DFT results

Hf3IrN (Cmcm) by r²SCAN → electrons per atom (filled shells, Hf 5d) 2.8, band centre from the Fermi level (filled shells, Hf 5d) -2.77 eV, electrons per atom (filled shells, Ir 5d) 7.9, band centre from the Fermi level (filled shells, Ir 5d) -3.44 eV, electrons per atom (filled shells, N 2p) 4.1, band centre from the Fermi level (filled shells, N 2p) -5.22 eV
Cs2Pd2Au (R-3m, #166) by r2SCAN+rVV10 → electrons per atom (filled shells, Cs 5p) 6.0, band centre from the Fermi level (filled shells, Cs 5p) -10.33 eV, electrons per atom (filled shells, Pd 4d) 9.5, band centre from the Fermi level (filled shells, Pd 4d) -2.20 eV, electrons per atom (filled shells, Au 5d) 9.7, band centre from the Fermi level (filled shells, Au 5d) -4.07 eV